First-principles data

Q: What does r²SCAN+rVV10 give for orthorhombic Ba2AuSb3 (Fmmm, no. 69)?
A: The ε″ (interband, 3 eV) is 10 and the ε″ (interband, 5 eV) is 5.9.

Q: What does r2SCAN meta-GGA give for tetragonal Zr8Mn (I4/mmm, no. 139)?
A: The EFG V_zz (Mn) is -0.35 ×10²¹ V/m², the asymmetry parameter of the electric field gradient at Mn is 0.00, the absolute value of the nuclear quadrupole coupling constant of manganese is 2.82 MHz and the maximum manganese nuclear quadrupole resonance (NQR) frequency is 0.847 MHz.

Q: What does r2SCAN meta-GGA give for monoclinic Ca2PtAs2 (C2/m, no. 12)?
A: The formation energy per atom is -1.1 eV atom⁻¹.

Q: What does r²SCAN+U give for triclinic LiVO(PO4)?
A: The effective mass of holes at an angle of 11° to [101] is 6.7 m_0 and the effective mass of holes at an angle of 9° to [1−1−1] is 16 m_0.

Task: estimate the r2SCAN meta-GGA result for cubic KLi4Ag3Cl12 (Im-3, no. 204).
Answer: site-averaged Ag spin moment (incl. induced contributions) 0.66 Bohr magnetons

Q: What does r2SCAN meta-GGA give for orthorhombic Pd14AgAu (Amm2, no. 38)?
A: The net magnetic moment μ is 0.3 μ_B/atom.

Task: estimate the r2SCAN meta-GGA result for Sr3Rh4Ga4 (I-43m).
Answer: bare Drude plasma energy 2.40 eV, first (lowest) plasmon energy 6.28 eV, plasmonic FOM (−Re ε/Im ε) at 633 nm 0.52, solar absorptance at zero transmittance 43 %, daylight transmittance of a 10 nm film 41 % and average interband contribution to Im(ε) in the 800–2500 nm range 36

Task: estimate the r²SCAN+rVV10 result for rhombohedral Na2TlSbCl6 (R3, no. 146).
Answer: cell volume per atom 28 Å³ per atom

Task: estimate the r2SCAN meta-GGA result for orthorhombic Pd2AuAl2 (Cmc21, no. 36).
Answer: reflectance at 450 nm 46 %, reflectance at 550 nm 49 %, reflectance at 633 nm 58 % and reflectance at 650 nm 59 %

Q: What does r²SCAN+rVV10 give for Ta3TeI4Cl3 (P3m1)?
A: The energy separation ΔE to the next valence band is 0.00 eV.

Task: estimate the r²SCAN+rVV10 result for monoclinic TlNdP2S7 (P21/c, no. 14).
Answer: cell volume per atom 24 Å³ per atom

Q: What does r2SCAN meta-GGA give for hexagonal Zr3NiPdAuAl3 (P-6, no. 174)?
A: The λ at the reflectance dip is 400 nm and the reflectance at the dip minimum is 46 %.

As measured, Be(NO3)2(H2O)4 (phase not stated) has a formation enthalpy of -1936 kJ/mol.
Task: estimate the r²SCAN+rVV10 result for tetragonal Be(NO3)2·4H2O (I-42d, no. 122).
Answer: formation energy per atom -1.0 eV atom⁻¹

Task: estimate the r2SCAN meta-GGA result for tetragonal Ba2Pd4SnSb3 (P-4m2, no. 115).
Answer: ε″ (interband, 3 eV) 7.2 and ε″ (interband, 5 eV) 7.1

Q: What does r²SCAN+rVV10 shifted to the HSE06 gap give for triclinic C14H22Cl4N2NiO10 (P-1, no. 2)?
A: The refractive index n at 37° from [100] (λ = 589 nm) is 1.60, the n at 589 nm along the indicatrix axis 21° from the crystallographic c axis is 1.68 and the real part of the refractive index at 589 nm with the electric field 18° off the b axis is 1.76.

Task: estimate the r²SCAN+U result for trigonal FrFeCr2O8 (P-3, no. 147).
Answer: paramagnetic Curie–Weiss temperature -21 K